Ag4TeSeS6 (Cm), element: S by DFT-r2SCAN -> mean screening shift of the S 2p3/2 core level 0.22 eV